Simulation summary

Formula & Symmetry & Case & Functional & Electronic DOS in a window of about ±0.2 eV centered on the Fermi energy [states/eV per atom] & Spin polarisation near the Fermi level [%] & Maximum local spin moment [μB] \\
\hline
Mn2Fe2PdNi3 & Pmmm & +1.5% uniaxial strain along [010] & AM05 & 1.077 & -50.28 & 3.250 \\